Calculations on tetragonal Cr₈Al intermetallic (I4/mmm) with PET-OMat-S (machine-learned potential) yield a shear modulus (VRH average) of 102.7 GPa, a Young's modulus E in the Hill approximation of 258.2 GPa, an elastic stiffness coefficient c11 of 330.8 GPa, an elastic stiffness coefficient c12 of 106.0 GPa, an elastic stiffness coefficient c13 of 89.87 GPa and an elastic stiffness coefficient c33 of 359.9 GPa. Calculations on orthorhombic sodium cobalt sulfide Na₂CoS₂ (Ibam) with PET-OMat-S (machine-learned potential) yield an average volume per atom of 19.9 Å3/atom. With DFT (PBEsol), we obtain for orthorhombic AgCuCoSn intermetallic (Pmmm) (shear strain of +1.5% between the [010] and [100] directions) an electronic density of states near the Fermi level (within about 0.2 eV) of 0.641 states/eV per atom, an average vF of 3.673 10⁵ m/s, a strain energy of 0.929 meV atom⁻¹ and a τ_shear of 1.380 GPa. Calculations on monoclinic Hf₃Ti₂S₅Se₅ (Cm) ((010) plane strained biaxially by -1%) with BEEF-vdW yield a computed band-gap energy of 0.15 eV. Calculations on rhombohedral Cr₄WC₄N (R-3m) with DFT (PBEsol) yield a computed band-gap energy of 0.00 eV. Calculations on Hf5CrCo4 (P4/mmm) with PET-OMat-S (machine-learned potential) yield an elastic stiffness coefficient c44 of 57.84 GPa, a Poisson's ratio νH in the Hill approximation of 0.315, a polycrystalline longitudinal sound velocity of 4.238 km s⁻¹, a transverse wave speed cT in a polycrystalline solid of 2.204 km s⁻¹ and an elastic Debye temperature θD of 292.1 K. With MVS, we obtain for hexagonal zirconium chromium antimonide Zr₆CrSb₂ (P-62m) an electronic density of states near the Fermi level (within about 0.2 eV) of 0.874 states/eV per atom. Calculations on rhombohedral calcium osmium bismuth oxide Ca₂OsBiO₆ (R-3) with MACE-MPA-0 (machine-learned potential) yield a compression modulus of 117 GPa. Calculations on tetragonal Ba₅AuZn₄ intermetallic (P4/mmm) (-1.5% strain applied along the [100] axis) with DFT (r2SCAN) yield a c-axis lattice parameter of 20.62 Å, a crystal density of 5.735 g/cc, an average nearest-neighbor distance of 3.491 Å, a minimum distance from Au to its nearest neighbors of 3.460 Å, a maximum distance from Au to its first-shell neighbors of 3.460 Å and a mean lateral strain ε_lat of 0.372 %. Calculations on trigonal calcium silver tin arsenide Ca₃Ag₂Sn₂As₄ (P-3m1) (with the lattice vectors of Ca₃Ag₂Sn₂P₄) with r2SCAN+rVV10 yield an electronic density of states near the Fermi level (within about 0.4 eV) of 0.158 states/eV per atom. Calculations on tetragonal LuMn₂Sn₂ intermetallic (I4/mmm) with PET-OMat-S (machine-learned potential) (remark: not the ground state) yield a compression modulus of 62 GPa. Calculations on Mg4CdZnS6 (P2/m) with TASK yield a computed band-gap energy of 2.99 eV. With rev-vdW-DF2, we obtain for trigonal ordered Ti₀.₈Zr₀.₂Te₂ (P-3m1) an electronic density of states near the Fermi level (within about 0.4 eV) of 0.521 states/eV per atom. With DFT (r2SCAN), we obtain for monoclinic Hf₂Ta₃Bi₄ intermetallic (Cm) an average volume per atom of 23.5 Å3/atom. Calculations on monoclinic cobalt platinum germanide Co₃PtGe₄ (C2/m) with DFT (PBEsol) yield a lowest Γ-point phonon frequency excluding acoustic modes (imaginary reported as negative) of 35.02 cm-1. With HSE12s, we obtain for Ba4CuAuAs2 (P4/mmm) a computed band-gap energy of 0.56 eV. Calculations on Co2Au3In2Bi (Pmm2) (at 12 GPa) with DFT (PBEsol) yield an average volume per atom of 16.4 Å3/atom. With evGW0@PBEsol, we obtain for trigonal strontium tin telluride Sr₂SnTe₃ (P-3m1) (with the lattice vectors of Ca₂SnTe₃) a computed band-gap energy of 1.89 eV. With SevenNet-0 (machine-learned potential), we obtain for tetragonal Sc₂NiAg intermetallic (P4/mmm) a shear modulus (VRH average) of 20.77 GPa, a Young's modulus E in the Hill approximation of 57.54 GPa, an elastic stiffness coefficient c11 of 113.5 GPa, an elastic stiffness coefficient c12 of 66.47 GPa, an elastic stiffness coefficient c13 of 71.88 GPa and an elastic stiffness coefficient c33 of 105.1 GPa. With MACE-MPA-0 (machine-learned potential), we obtain for rhombohedral Ge₅SSe₂Te₂ (R-3m) (at 4 GPa) an average volume per atom of 22.4 Å3/atom. Calculations on MnNiGe4 (P4/mmm) with DFT (r2SCAN) yield an average volume per atom of 15.8 Å3/atom. Calculations on monoclinic tin manganese telluride Sn₂MnTe₄ (C2/m) (spiral order, spins rotating in 120° steps) with DFT (LDA) yield an electronic density of states near the Fermi level (within about 0.4 eV) of 0.505 states/eV per atom, a largest single-site spin moment (m_max) of 3.543 μB and an energy relative to the solution from a ferromagnetic initial guess of -16.14 meV per Mn atom. With hybrid DFT (HSE06), we obtain for rhombohedral magnesium cadmium selenide Mg₂Cd₅Se₇ (R3m) a computed Eg (direct) of 1.879 eV. Calculations on rhombohedral Ir₃PtCu intermetallic (R3m) (at 2.5 GPa) with v2-sregTM yield an electronic density of states near the Fermi level (within about 0.2 eV) of 1.098 states/eV per atom.